1. InGa2As3 (space group Cm), +3% shear strain between [100] and [010]: DFT-PBE computed electronic band gap 0.00 eV
2. Li$_{2}$SbNbO$_{6}$ (space group R3): DFT (r2SCAN) computed electronic band gap 3.41 eV
3. TiO2 (space group P3121), +1.2% biaxial strain in the (0001) plane: DFT-PBEsol computed electronic band gap 3.36 eV [measured: unstrained TiO2 (phase not stated): band gap = 3.2 eV (pure)]
4. Al$_{5}$GaAs$_{4}$Sb$_{2}$ (space group P1), -2% biaxial strain in the (100) plane: DFT-PBE computed electronic band gap 0.84 eV